Calculated properties

[revPBE+D3(BJ)] CaSn (space group No. 63) (remark: doubtful): ⟨vF⟩ = 3.859 10⁵ m/s
[GGA-PBEsol] ScInN2 (space group No. 166), +2% isotropic strain within the (0001) plane: E_strained − E_unstrained = 12.46 meV atom⁻¹, ⟨σ∥⟩ (tension positive) = 8.162 GPa
[SevenNet-l3i5 (machine-learned potential)] WMoC (space group No. 119), -1.6% [110] uniaxial strain: E_strained − E_unstrained = 1.832 meV atom⁻¹, uniaxial stress (tension positive) = -2.955 GPa
[HSE06@PBE] Sn3Hf3N8 (space group No. 44), lattice parameters set to Sn3Ge3N8 values: theoretical energy gap = 3.13 eV
[r2SCAN+rVV10] Ga4TeSe3 (space group No. 156) (remark: doubtful: it includes the strain energy of another functional's geometry): E_f = -0.58 eV/atom
[PBE+D3(BJ)] 2H-niobium disulphide (space group No. 194), at a pressure of 2 GPa: DOS near EF (about ±0.2 eV) = 0.853 states/eV per atom
[GGA-PBE] TiMoCoPt (space group F-43m) (remark: not the ground state): E_f = -0.24 eV/atom
[GGA-PBE] Au3Cu3Sn2 (space group No. 6): electronic density of states at the Fermi level N(EF) = 0.288 states/eV per atom
[optB88-vdW] lithium bismuthate (space group No. 148): V/N = 13.1 Å3/atom
[GGA-PBE] Zn2Ge2C3 (space group No. 160): V/N = 12.7 Å3/atom
[PET-OMAD-S (machine-learned potential)] PtPd2NiSi4 (space group No. 6), +2% [010] uniaxial strain: V/N = 14.0 Å3/atom
[GGA-PBE] gallium(III) antimonide, +2% isotropic strain within the (001) plane: E_strained − E_unstrained = 5.305 meV atom⁻¹, ⟨σ∥⟩ (tension positive) = 1.388 GPa
[PET-OMAD-S (machine-learned potential)] β-SrSi2 (space group I41/amd), +1.5% biaxial strain in the (001) plane: E_strained − E_unstrained = 3.164 meV atom⁻¹, ⟨σ∥⟩ (tension positive) = 1.491 GPa
[GGA-PBE] Sc6AlInN8 (space group No. 10): V/N = 11.4 Å3/atom
[GGA-PBEsol] WRu3O8 (space group No. 47): DOS near EF (about ±0.4 eV) = 0.737 states/eV per atom
[r²SCAN] Zn3Mn (space group No. 221), lattice parameters set to Ni3Mn values: DOS near EF (about ±0.2 eV) = 0.425 states/eV per atom, ⟨vF⟩ = 5.925 10⁵ m/s, DOS spin polarization near EF = -18.51 %, max. atomic spin moment ms = 2.817 Bohr magnetons; vs experimental value: unstrained Zn3Mn (α): ordered moment 2.5 μB (for Mn, neutron diffraction)
[PET-MAD-S 1.6 (machine-learned potential)] LaNbSi2 (space group No. 31): lowest Γ-point phonon frequency excluding acoustic modes (imaginary reported as negative) = 96.51 cm-1
[revPBE] Si3CGe2 (space group P3m1) (remark: doubtful): DOS near EF (about ±0.2 eV) = 0.129 states/eV per atom
[MACE-MPA-0 (machine-learned potential)] PtCrO2 (space group No. 12), +1.2% [001] uniaxial strain: V/N = 11.9 Å3/atom
[GGA-PBE] Pb2SSe (space group R-3m): ρ = 7.641 g/cm^3, nearest-neighbor distance averaged over all atoms = 3.037 Å, lattice parameter a = 4.322 Å, length of lattice vector c = 21.18 Å, average nearest-neighbor distance at the 6-coordinate Pb site = 3.057 Å
[GGA-PBE] LiScS2 (space group No. 166), -2% isotropic strain within the (0001) plane: V/N = 17.5 Å3/atom
[GGA-PBEsol] lead niobate (space group No. 146): directional harmonic mean hole mass ⟨1/mh*⟩⁻¹ = 2.236 mₑ
[PBE+D3(BJ)] AlInN2 (space group No. 156): theoretical minimum direct band gap = 1.094 eV; vs experimental value: Al0.5In0.5N (alloy, wurtzite, P63mc): optical gap 2.56 eV (film, sputtered on sapphire, degenerate n-type 10^20-10^21 cm-3, Burstein-Moss shifted)
[GGA-PBEsol] B4AlP4As (space group No. 44): DOS near EF (about ±0.2 eV) = 0.129 states/eV per atom